* the gas-phase dissociative ionization e⁻ + nPrCOOH → nPr + HOCO⁺ + 2 e⁻, parent molecule: butyric acid: ωB97M-V//ωB97X-D3(BJ) 0 K thermochemical limit for the reaction 12.00 eV
* gaseous N,N'-diisopropylformamidine (HiPr-fmd), N atom (bonded to 2 C), isolated molecule: RPBE ΔSCF on r2SCAN+rVV10 geometries E$_{B}$(N 1s) (E$_{vac}$ = 0, calibrated to one experimental line) 402.97 eV, ΔE$_{B}$(N 1s) relative to N bound to 3 H in NH$_{3}$(g) -2.55 eV
* rutile-type TiO$_{2}$ with 1 substitutional Ca on the Ti sublattice and 1 vacancy on the O sublattice per 12-formula-unit cell, lowest-energy configuration found, relaxed to zero stress, space group P1, parent rutile axes with a ≤ b: GGA-PBEsol (remark: not checked against measurements; the rutile cell is partly reconstructed; the rutile cell can't hold a distortion that may lower it) lattice parameter a 4.623 angstrom, lattice constant b 4.626 angstrom, cell parameter along the c axis 2.958 angstrom, formula unit volume V$_{fu}$ 31.62 Å³, max(abs(α − 90°), abs(β − 90°), abs(γ − 90°)) 1.0 deg
* m-HfO$_{2}$ (010) slab in vacuum (P21/c, 6 cation layers), 26 Å² surface cell, 2 HF added to each of the top and bottom faces: r2SCAN on r2SCAN+rVV10 geometries (remark: not checked against measurements) γ$_{surf}$ (mean of both faces, relative to the crystal and free HF at 0 K) -0.97 J/m^2, energy measured from the monoclinic (P21/c) bulk and a reservoir of free HF at 0 K -265.3 meV per cation, binding energy per adsorbed HF relative to the pristine film (negative for favorable binding) -2.081 eV
* an isolated pair of neutral I and Cs atoms, lowest electronic state found, head-on collision, by centre-of-mass energy: scalar-relativistic MP2 (remark: not checked against measurements) minimum approach distance at an energy of 1 eV 2.368 angstrom, minimum approach distance at an energy of 3 eV 2.262 angstrom, minimum approach distance at an energy of 10 eV 2.035 angstrom, minimum approach distance at an energy of 30 eV 1.726 angstrom, minimum approach distance at an energy of 100 eV 1.354 angstrom, minimum approach distance at an energy of 300 eV 1.041 angstrom
* unimolecular gas-phase decomposition of Ga(O$_{2}$CH)$_{3}$ to Ga(O$_{2}$CH)$_{2}$ + O$_{2}$CH: B2GP-PLYP-D3(BJ)//ωB97X-D3(BJ) (remark: not checked against measurements) bond dissociation energy at 0 K 4.79 eV
* surface reaction SiN(ads) → N(ads) + Si(ads) on Rh(211): optB88-vdW//rev-vdW-DF2 (remark: the same calculation in rev-vdW-DF2 missed its lab check) forward activation barrier from the adsorbed reactant 0.77 eV
* an adatom of H on free-standing monolayer MoS2 (2H) under 2% biaxial compression: HSE (remark: such sites, shapes and spins missed their lab check) net magnetic moment from spin at q = +1 0.0 μ_B, nearest-neighbour H–S distance in charge state +1 1.35 angstrom, h_H above the outer atomic plane (q = +1) 1.26 angstrom, Bader charge on H (q = +1) 0.11 e, net magnetic moment from spin at q = 0 1 μ_B, nearest-neighbour H–S distance in charge state 0 1.39 angstrom
* bixbyite In2O3 (Ia-3), F on O's site next to a vacancy of In, in its lowest form at each charge: r²SCAN (remark: not checked against measurements) Ω$_{rel}$ for q = -2 with E$_{F}$ at the valence-band maximum 5.8 Å³, relaxation volume for q = -2, E$_{F}$ at the CBM -5.0 Å³, (dE_f/dε_∥)_min over orientations, (001) biaxial strain, tension positive, q = -2, E$_{F}$ = E$_{VBM}$ -74 meV/%, max. slope of formation energy vs. (001) biaxial tensile strain across orientational variants of the defect, q = -2, E$_{F}$ = VBM -44 meV/%, dE_f/dε for uniaxial stress ∥ [110] (ε > 0 in tension, q = -2, E$_{F}$ = E$_{VBM}$, min. over orientations) -53 meV/%, upper limit over orientations of the formation energy vs. tensile strain slope, uniaxial stress along [110], charge -2, Fermi energy at the valence band edge 17 meV/%
* dissociative electron capture by gaseous RhH$_{2}$Cl to give RhHCl⁻ and atomic hydrogen: B2GP-PLYP-D3(BJ)//ωB97X-D3(BJ) (remark: not checked against measurements; a species has a lower, rearranged form) 0 K thermochemical limit for the reaction 0.53 eV
* CrB-type SiY, r2SCAN cell and atomic positions, with b > a > c: r2SCAN + spin-orbit coupling Sharvin conductance per unit area through the (001) plane 0.692 ×10¹⁵ S/m², Sharvin conductance per unit area through the (100) plane 0.189 ×10¹⁵ S/m², Sharvin conductance per unit area through the (010) plane 0.282 ×10¹⁵ S/m², Sharvin conductance per unit area through the (110) plane 0.208 ×10¹⁵ S/m², Sharvin conductance per unit area through the (101) plane 0.533 ×10¹⁵ S/m², Sharvin conductance per unit area through the (011) plane 0.656 ×10¹⁵ S/m²
* uncovered (111) face of CoSi$_{2}$ with a terminal silicon–cobalt–silicon trilayer, C atom (in C3H9Si; bonded to 3 H and Si; one of 3 alike) of reacted SiHMe3 (split into C3H9Si (on Co) and H (on Co and Si)), adsorbed at an areal density of 0.91/nm²: RPBE ΔSCF on r2SCAN+rVV10 geometries (remark: its lab check passed, but had no case like this; other products may be lower) binding energy E$_{b}$ of the carbon 1s level with respect to the Fermi energy after calibration to one experimental line 283.13 eV
* clean (111) surface of platinum, surface Pt atom (bonded to 9 Pt, and to Hf of the adsorbate; level with the adsorbate-free surface's top heavy atom; one of 3 alike) beside the adsorbed product of the step HfCl4 → HfCl3* + Cl*, adsorbed at an areal density of 0.94/nm²: r2SCAN+rVV10 (remark: the program warned about the relaxation's electronic state; the product may have lower forms) smallest bond length d(Pt–Pt) 2.72 angstrom, d$_{max}$(Pt–Pt) 2.84 angstrom, substrate–adsorbate bond distance d(Pt–Hf) 2.76 angstrom
* first transition state in the aqueous cleavage of the Ga-N bond of Ga(OH)2(H2O)-NHGa(OH)2(H2O) (a cluster model of GaN) by NH2OH (by its O), 3 further explicit waters, etchant at 1 mol/L, a path on which the metal first binds the new group; at this point: Ga-O forms: ωB97M-V/SMD//B3LYP-D4 Wiberg bond index (WBI) for the Ga-N bond to the departing group 0.51, IAO-derived charge of the gallium center 1.31 e, net atomic charge of the leaving N from IAO population analysis -0.95 e, forming-bond Ga–O Wiberg index 0.13
* zinc-blende ZnSe (F-43m), interstitial P: HSE (remark: a lower state may be missing; a charge may not be stable; the host's gap may be too narrow; this method missed its lab check) trap level E$_{t}$ − E$_{v}$ (3+/1+) 0.25 eV, trap depth E$_{c}$ − E$_{t}$ (3+/1+) 2.17 eV, trap level E$_{t}$ − E$_{v}$ (1+/0) 1.34 eV, trap depth E$_{c}$ − E$_{t}$ (1+/0) 1.08 eV, trap level E$_{t}$ − E$_{v}$ (0/1−) 1.49 eV, trap depth E$_{c}$ − E$_{t}$ (0/1−) 0.93 eV
* Cu at the Σ19 symmetric tilt GB with boundary plane (116) and tilt axis [1$\bar{1}$0] in bcc Mo, with 1.63 solute atoms per square nanometre: GGA-PBEsol (remark: the same calculation in r2SCAN missed its lab check) segregation energy at the most favorable segregation site, referenced to the lowest-energy bulk Mo site (negative means segregation is favorable) -1.33 eV
* the gas-phase dissociative ionization e⁻ + SiH2(SMe) → SiH2⁺ + SMe + 2 e⁻: B2GP-PLYP-D3(BJ)//ωB97X-D3(BJ) (remark: not checked against measurements) 0 K thermochemical limit for the reaction 11.66 eV
* the reaction Al(C2H5)Br2* → Al(C2H5)Br* + Br* on Al-terminated γ-TiAl(110): r2SCAN+rVV10//rev-vdW-DF2 (remark: the same calculation in rev-vdW-DF2 missed its lab check; the slab's lower magnetic state isn't used) forward activation barrier from the adsorbed reactant 0.12 eV, transition-state energy relative to the gas-phase reactant -1.88 eV
* solid W(C9H14Si)(CO)3 (C9H14Si has SMILES C[Si](C)(C)c1ccccc1), hypothetical molecular crystal, P$\bar{1}$, primitive cell containing 2 f.u., structure prototype: the Mo analog: rev-vdW-DF2 (remark: this method missed its lab check on differences between like compounds; this functional's sublimation energies depend on the pseudopotentials) static sublimation energy without vibrational contributions 120.0 kJ/mol, sublimation enthalpy at 298 K, estimated as the static lattice energy magnitude minus 2RT 115.0 kJ/mol, rigid-molecule static sublimation energy (in-crystal molecular geometry) 127.2 kJ/mol, molecular relaxation energy (gas-phase minimum minus isolated molecule at its crystal geometry) -7.3 kJ/mol
* reaction PtF6(g) + 5/2 SiH4(g) → PtSi(s) + 3/2 SiF4(g) + 5 H2(g): ωB97M-V with measured sublimation enthalpies and rev-vdW-DF2's formation energy of the solid (remark: this method missed its lab check) enthalpy change of the reaction at 298 K -20.80 eV
* amorphous InGaZnO$_{4}$ cooled from the melt at 270 K/ps, Ga atom (neighbours O at 1.83, 1.86, 1.88 and 1.95 Å; nearest metal Ga at 2.96 Å; 2.15 Å from the defect) at an O vacancy (charge +2; the missing O was bonded to 1 In, 2 Ga and 1 Zn; nearest metals Ga at 2.1 Å, In at 2.2 Å, Ga at 2.3 Å, Zn at 2.4 Å and Ga at 3.6 Å): LAK on r2SCAN geometries (remark: such values missed their lab check; a learned potential made the glass) gallium-71 quadrupolar coupling C_Q 47.6 MHz, electric field gradient asymmetry parameter 0.30
* Cu solute at the fcc Ir Σ3 (112)[1$\bar{1}$0] STGB, dopant on Ir site, 1.38 dopant atoms/nm²: LAK + Landauer transport (remark: the same calculation in r2SCAN missed its lab check on pure metals' clean boundaries; may not be converged) ΔRA relative to the clean boundary 0.093 fΩ m², area-normalized resistance 0.696 fΩ m², average electron reflection coefficient 57.7 %, Landauer conductance per unit cross-sectional area 0.8289 ×10¹⁵ S/m²
* AlNi$_{3}$ (Pm$\bar{3}$m), one Cl atom captured by the Ni monovacancy, Cl coordinated by 4 Ni and 4 Al: RPBE on rescaled r2SCAN geometries (remark: not checked against measurements; run without spin, though r2SCAN would give the crystal moments; the small cell strains the interstitial, raising its energy) binding energy of interstitial chlorine to the vacancy excluding ZPE (positive for attraction) 3.29 eV, Cl–vacancy binding energy (relative to interstitial Cl, positive for attraction, with r2SCAN ZPE correction) 3.31 eV
* reaction Zr(CF$_{3}$)Cl$_{3}$(g) + e⁻ → ZrCl$_{3}$⁻(g) + CF$_{3}$(g): PBE0-D3(BJ)//ωB97X-D3(BJ) (remark: not checked against measurements; a ground state's spin is unsure) 0 K thermochemical limit for the reaction 1.37 eV
* SiCl$_{4}$ on bare TiO$_{2}$ anatase (001), coverage 0.78 per nm², reacted: split into SiCl3 (on O and Ti) and Cl (on Ti), 1 Si-Cl bond opened: HSE06-D3//r2SCAN+rVV10 (remark: not checked against measurements; the real surface's reconstruction is left out; other products may be lower) reactive adsorption energy from the gas (negative if exothermic) -3.06 eV
* Ta (Im$\bar{3}$m), Si–vacancy defect pair (Si$_\text{Ta}$–v$_\text{Ta}$), lowest-energy structure on the migration pathway: RPBE (remark: a rival form or path lies close; the same calculation in PBEsol missed its lab check) algebraically smallest eigenvalue of P$_{ij}$, the elastic dipole tensor (positive if the crystal expands) -16.5 eV, median of the three elastic dipole tensor eigenvalues (positive when the crystal tends to expand) -16.5 eV, P$_{1}$ (elastic dipole principal values ordered P$_{1}$ ≥ P$_{2}$ ≥ P$_{3}$, positive for dilatation of the crystal) -15.9 eV
* amorphous oxide with a metal composition of In:Ga:Zn = 1:2:1, In atom (neighbours O at 2.08, 2.15, 2.17, 2.19, 2.21 and 2.28 Å; nearest metal Ga at 3.00 Å; 4.9 Å from the defect) at an O vacancy (charge +1; the missing O was bonded to 1 In, 1 Ga and 1 Zn; nearest metals Ga at 1.9 Å, In at 2.1 Å, Zn at 2.1 Å, Zn at 3.4 Å and Ga at 3.5 Å): r²SCAN (remark: not checked against measurements; a learned potential made the glass; this method's Ga and In couplings were 30 to 70% too small in two measured radicals; the isotropic part lacks core polarization; this form is never the stable one in HSE06) isotropic hyperfine interaction with the indium-115 nucleus 111 MHz, principal ¹¹⁵In hyperfine coupling constant of least magnitude 106 MHz, intermediate-magnitude principal value of the ¹¹⁵In hyperfine tensor 107 MHz, ¹¹⁵In HFCC (largest-magnitude principal component) 121 MHz
* gaseous IrCp(PMe3), name: (cyclopentadienyl)(trimethylphosphine)iridium: r2SCAN-D4//ωB97X-D3(BJ) (remark: not checked against measurements) vertical IE 6.05 eV, adiabatic ionization energy 5.84 eV, vertical electron affinity (VEA) 0.36 eV, adiabatic electron affinity E$_{ea}$ 0.72 eV, vertical photodetachment energy of the anion 0.90 eV
* rutile TiO2, (111) film clamped to the lattice of RhO2, space group C2/m: GGA-PBEsol (remark: not checked against measurements; its symmetry isn't settled) lowest non-acoustic phonon frequency at the gamma point (24-atom cell, LO-TO splitting omitted) 9 1/cm, ω$_{max}$(Γ) (optical modes, 24-atom cell, no LO-TO splitting) 826 1/cm
* amorphous In-Ga-Zn oxide (In:Ga:Zn = 1:1:2), O atom (bonded to 1 In, 1 Ga and 1 Zn at 1.81 to 2.13 Å), defect-free, quenched sample 2: r2SCAN with semicore states (remark: such values missed their lab check; a learned potential made the glass) ¹⁷O quadrupole coupling constant (C_Q) 4.07 MHz
* the reaction AlH3(N(CH3)3)* → AlH3* + N(CH3)3* on Al/Ni-terminated NiAl(110) precovered with 4.3 CO per nm², 0.94 nm² cell: harmonic transition-state theory on RPBE//rev-vdW-DF2 (remark: may be too fast, as any rise to the separated fragments isn't counted) 200 °C forward rate constant, log10(k/s⁻¹) 6.5, 300 °C forward rate constant, log10(k/s⁻¹) 7.8, 400 °C forward rate constant, log10(k/s⁻¹) 8.7, log10(s$_{r}$) at 300 °C, with s$_{r}$ the reactive sticking coefficient without blocking by the layer -3.1
* bare GaN(10-10), etch step *GaF + HF(g) → *GaF-F + H (on 1 N) (HF splitting its H-F bond; once the site has reacted with 1 HF), 0.99 nm² cell: r2SCAN+rVV10 (remark: not checked against measurements; other bonds change too) ΔE (separated reactants → product) -2.29 eV